Formula  Symmetry  System  Method  Result
baddeleyite-type HfO2  -  W_Hf–v_O complex, charge +2, spin 1, on the O site with 3 Hf at a mean 2.08 Å, about C1 symmetry  r²SCAN on HSE06 geometries  spin population summed over all Hf atoms 0.16 electrons; spin population summed over all O atoms 0.52 electrons; spin population summed over all W atoms 1.33 electrons
zircon-type HfSiO4  -  La_Hf–La_Hf complex, charge -1, spin 1/2, about C2h symmetry  HSE06 hybrid DFT  spin population summed over all Hf atoms -0.01 electrons; spin population summed over all La atoms 0.02 electrons; spin population summed over all O atoms 1.01 electrons; spin population summed over all Si atoms -0.02 electrons
ordered Hf0.5Zr0.5O2  Pc, monoclinic  La_Hf–v_O complex, polar orthorhombic phase, Hf and Zr in alternate (001) planes, charge 0, spin 1/2, on the O site with 2 Hf and 1 Zr at a mean 2.11 Å, about C1 symmetry  r²SCAN on HSE06 geometries  spin population summed over all Hf atoms 0.15 electrons; spin population summed over all La atoms 0.19 electrons; spin population summed over all O atoms 0.31 electrons; spin population summed over all Zr atoms 0.34 electrons